Simulation summary

crystal & symmetry & case & method & remark & result \\
\hline
monoclinic AlInSi$_{2}$S$_{6}$ & Cm & - & rVV10 & - & bulk modulus K 34 GPa \\
monoclinic BaHf3Se8Sr & Cm & - & vdW-DF-cx & doubtful & hole eff. mass (directional harmonic avg.) 0.726 m_0 \\
monoclinic silver gold chloride AgAuCl$_{4}$ & C2/c & +1% (001) biaxial strain & HSE06+D3(BJ) & - & lowest optical phonon frequency at Γ (imaginary shown as negative) 26.84 cm⁻¹ \\
monoclinic Ga$_{3}$Al$_{2}$N$_{4}$P & Cm & - & DFT-r2SCAN & - & calculated minimum direct band gap 0.939 eV \\
hexagonal intermetallic Ti$_{3}$IrCuIn$_{3}$ & P$\bar{6}$ & - & PET-MAD-S 1.6 (machine-learned potential) & - & modulus of rigidity (Hill average) 57.09 GPa; aggregate Young's modulus Y (VRH) 145.6 GPa; elastic tensor component C$_{11}$ 183.6 GPa; elastic tensor component C$_{12}$ 67.12 GPa; elastic tensor component C$_{13}$ 83.04 GPa; elastic tensor component C$_{33}$ 141.5 GPa \\
SrNi2Si2N & I4/mmm & +1% uniaxial strain along [100] & DFT-HSE06 & - & density of electronic states g(E) within roughly 0.2 eV on either side of the Fermi level 0.236 states/eV per atom; strain energy 0.419 meV per atom; applied uniaxial stress (σ > 0 for tension) 0.893 GPa \\
trigonal C$_{7}$Ge$_{4}$Si & P3m1 & - & GFN1-xTB (tight binding) & without LO-TO splitting & highest Γ-point phonon frequency 1191 cm⁻¹ \\
orthorhombic Sc$_{2}$S$_{2}$Se & Immm & - & DFT-PBEsol & - & effective mass of electrons 0.42 m_0 \\